Computed values

When TaNi2Ge3 (space group P4/mmm, tetragonal) is calculated with PBEsol+DMFT, the max. long-lived d moment (PM state) is 0.036 Bohr magnetons, the max. d-shell μ_inst is 0.962 Bohr magnetons and the mass enhancement m*/m is 1.089.

When Fe2PdAl2B2 (space group Cmmm, orthorhombic) is calculated with PBEsol+DMFT, the max. long-lived d moment (PM state) is 0.686 Bohr magnetons and the max. d-shell μ_inst is 1.772 Bohr magnetons.

We ran PBEsol+DMFT on Rb2PdAgF6 (space group I4/mmm, tetragonal) and found that its max. long-lived d moment (PM state) is 1.175 Bohr magnetons and its max. d-shell μ_inst is 1.563 Bohr magnetons.

We ran PBEsol+DMFT on a neutral N vacancy (next to 4 Cr and 2 Ti) in CrTi3C2N2 (space group P4mm) (32-atom cell) and found that its max. long-lived d moment (PM state) is 2.635 Bohr magnetons and its max. d-shell μ_inst is 3.021 Bohr magnetons.

When the MnFe (11-20) surface (space group P-6m2, hexagonal) (6.1 Å thick film) is calculated with PBEsol+DMFT, the max. long-lived d moment (PM state) is 3.191 Bohr magnetons and the max. d-shell μ_inst is 3.451 Bohr magnetons.

When a zirconium dopant on a titanium site (Zr(Ti)) in TiBiAl2O6 (space group R3, rhombohedral) (substituted fraction x = 1/4) is calculated with PBEsol+DMFT, the max. long-lived d moment (PM state) is 1.030 Bohr magnetons and the max. d-shell μ_inst is 1.337 Bohr magnetons.

We ran PBEsol+DMFT on a hafnium dopant on a titanium site (Hf(Ti)) in TiSi2C3 (space group P3m1, trigonal) (substituted fraction x = 1/9) and found that its max. long-lived d moment (PM state) is 0.000 Bohr magnetons and its max. d-shell μ_inst is 1.464 Bohr magnetons.

When a tin dopant on a titanium site (Sn(Ti)) in antiperovskite Ti3InN (16.7% Sn-doped) is calculated with PBEsol+DMFT, the max. long-lived d moment (PM state) is 0.351 Bohr magnetons and the max. d-shell μ_inst is 1.607 Bohr magnetons.

When a neutral iodine vacancy defect (Vac(I)) in TlMnSbI6 (space group P312, trigonal) (supercell of 27 atoms) is calculated with PBEsol+DMFT, the max. long-lived d moment (PM state) is 4.872 Bohr magnetons and the max. d-shell μ_inst is 4.885 Bohr magnetons.

When N substituting for C in YMn2Al2C (space group P4/mmm) (1 in 4) is calculated with PBEsol+DMFT, the max. long-lived d moment (PM state) is 1.289 Bohr magnetons and the max. d-shell μ_inst is 2.283 Bohr magnetons.

We ran PBEsol+DMFT on neutral interstitial manganese (Mn(i)) in MnIn2SnO6 (space group R3, rhombohedral) (supercell of 40 atoms) and found that its max. long-lived d moment (PM state) is 4.833 Bohr magnetons and its max. d-shell μ_inst is 4.850 Bohr magnetons.

When a calcium dopant on a scandium site (Ca(Sc)) in K2ScRuO6 (space group Fm-3m, cubic) (substituted fraction x = 1/4) is calculated with PBEsol+DMFT, the max. long-lived d moment (PM state) is 0.354 Bohr magnetons and the max. d-shell μ_inst is 1.730 Bohr magnetons.